Calculated properties

crystal	symmetry	method	remark	E_mix (ref. Sn3Si2 and Sn3Ge2, both Imm2) [meV atom⁻¹]
monoclinic Sn6Si3Ge	No. 8	AM05	doubtful: it includes the strain energy of another functional's geometry	1.063